Calculations on chalcopyrite lithium gallium telluride with HSE06 yield a computed minimum direct band gap of 2.64 eV. When LiGaTe2 (I-42d) is measured, the band gap is 2.31 eV (chalcopyrite). With HSE06, we obtain for CsTlCl<sub>2</sub> (cesium thallium chloride) [Imma, orthorhombic] a computed minimum direct band gap of 3.49 eV. With HSE06, we obtain for α-cesium tetraiodocadmate a computed minimum direct band gap of 3.77 eV. Calculations on MoO(OH) [P21] with HSE06 yield a computed minimum direct band gap of 2.84 eV, a volumetric mass density of 6.07 g/cm3 and a signed distance to the hull of all other phases (positive above) of 29 meV/atom. Calculations on SrCO3 [P41212] with HSE06 yield a computed minimum direct band gap of 7.09 eV. With HSE06, we obtain for chalcopyrite AgFeSe<sub>2</sub> a computed minimum direct band gap of 1.81 eV. Calculations on LaInTe<sub>2</sub> (lanthanum indium telluride) [Amm2, orthorhombic] with HSE06 yield a computed minimum direct band gap of 0.62 eV, a volumetric mass density of 6.77 g/cm3 and a signed distance to the hull of all other phases (positive above) of -18 meV/atom. With HSE06, we obtain for Cs2SbCl6 [P4/mmm] a computed minimum direct band gap of 0.47 eV. Calculations on RbPb2ClF4 [P4/mmm] with HSEsol yield a computed minimum direct band gap of 4.21 eV, a volumetric mass density of 6.31 g/cm3 and a signed distance to the hull of all other phases (positive above) of 13 meV/atom. Calculations on RbAg<sub>2</sub>F<sub>5</sub> (rubidium silver fluoride) [Cmmm, orthorhombic] with r²SCAN yield a computed minimum direct band gap of 0.69 eV. With r2SCAN+U, we obtain for BeMoF<sub>6</sub> (beryllium molybdenum fluoride) [R-3, rhombohedral] a computed minimum direct band gap of 2.03 eV. With HSEsol, we obtain for ordered CdBr<sub>0.75</sub>Cl<sub>1.25</sub> [Pm, monoclinic] a computed minimum direct band gap of 4.30 eV, a volumetric mass density of 4.20 g/cm3 and a signed distance to the hull of all other phases (positive above) of 2 meV/atom. With PBE, we obtain for B4CN4 [Amm2] a computed minimum direct band gap of 3.00 eV. Calculations on FeO(OH)<sub>2</sub> [P1, triclinic] with r2SCAN+U yield a computed minimum direct band gap of 0.91 eV. Calculations on ReOF<sub>5</sub> [P-1, triclinic] with r2SCAN+rVV10 yield a computed minimum direct band gap of 3.41 eV. With r2SCAN+U+rVV10, we obtain for TlVHBr<sub>2</sub> [Cmcm, orthorhombic] a computed minimum direct band gap of 2.29 eV.